DFT results

bare m-HfO2(-111) surface, one impact of a neutral 15 eV Ar atom, incident along the normal, aimed at a point 0.1 Å from the highest Hf atom, on a line that passes 1.69 Å from O at the top and 0.10 Å from Hf 0.9 Å below the top, slab at 0 K
functional: r2SCAN molecular dynamics
remark: one trajectory, not a mean
Ar projectile depth at deepest penetration (from the topmost host atom, positive downward): -0.75 Å
minimum projectile–Hf distance along the trajectory: 1.71 Å
minimum projectile–O distance along the trajectory: 2.11 Å
maximum O recoil energy in the slab: 0.69 eV
maximum Hf recoil energy in the slab: 5.85 eV

the aqueous cleavage of the Si-Cl bond of SiH3-Cl by OH⁻, 3 further explicit waters, etchant at 1 mol/L, direct path with no adduct
functional: ωB97M-V/SMD//B3LYP-D4
remark: this method missed its lab check; no saddle was found, so a constrained structure stands in for it; in ωB97M-V/SMD it lies below a neighboring minimum, so is no barrier from that side
relative free energy of the TS (Si-O formation, Si-Cl cleavage and H transfer, separated reactants = 0, 25 °C): 30.3 kJ/mol

tetragonal (P42/nmc) ZrO2 with Sc on 12.5% of the cation sites and Nb on 12.5% of the cation sites, stress-free, one quasi-random Zr24Sc4Nb4O64 cell
functional: r2SCAN+rVV10
Born effective charge Z* of Sc (average): 4.11 e
Born effective charge Z* of Zr (average): 5.48 e
Born effective charge Z* of Nb (average): 6.12 e
Born effective charge Z* of O (average): -2.69 e

MFM capacitor at V = 0 (film: Pca21 Hf0.5Zr0.5O2 (001), both electrodes: TiN (111) with Ti termination), NaCl-type TiN strained onto a cation-ordered film of 10 cation planes, sharp-interface monodomain model, polarization relative to the cubic CaF₂-type structure
functional: LDA on r2SCAN+rVV10 geometries
remark: the same calculation in r2SCAN+rVV10 missed its lab check; includes any change in the interface's bonding
ΔφBn on switching P from pointing toward the electrode to pointing away from it: 0.26 eV

amorphous In-Ga oxide (In:Ga = 1:1), O atom (bonded to 3 In; 3.00 Å from the defect) at interstitial H (charge +1; as a hydroxyl; nearest metals In at 2.6 Å, In at 2.7 Å, Ga at 2.8 Å, In at 2.8 Å and Ga at 2.9 Å)
functional: r²SCAN
remark: such values missed their lab check; a learned potential made the glass
¹⁷O quadrupolar coupling constant C_Q: 4.24 MHz
electric-field-gradient (EFG) asymmetry η: 0.29

zinc-blende aluminium antimonide, interstitial O atom (O_i), 1E20 defects/cc, defect charge -2, free-carrier scattering off
functional: HSE06 (partly with r2SCAN force constants) + T-matrix and Boltzmann transport
remark: the same calculation in r2SCAN missed its lab check on dopants that give free carriers; the defect's scattering is probably a little low
lattice thermal conductivity κL at 200 K: 26.1 W/m·K
lattice thermal conductivity κL at 400 K: 16.2 W/m·K
lattice thermal conductivity κL at 600 K: 12.2 W/m·K

gaseous Ta(NtBu)(NH2)3, name: triamido(tert-butylimido)tantalum
functional: binary-encounter-Bethe (BEB) theory on Hartree-Fock orbitals with an ωB97M-V threshold
remark: not checked against measurements; Hartree-Fock's electronic state may differ from DFT's
maximum total electron-impact ionization cross section: 25.3 Å²
electron energy at the peak of the ionisation cross section: 76 eV

Y_Zr + V_O complex at the (010)-plane 180° domain wall in Pca2₁ orthorhombic ZrO2, wall: tetragonal pattern retained and polar layers in register, charge: +1, defect positions: (0, 0, 0) and (0.25, -0.25, 0.25) in nonpolar parent cell, site: O (CN 3), wall area per complex: 54 Å²
functional: LDA on r2SCAN+rVV10 geometries
remark: not checked against measurements; the defect's form is only metastable; uncorrected for its images' field, which can attract the wall
defect energy offset between the two domains, magnitude: 0.091 eV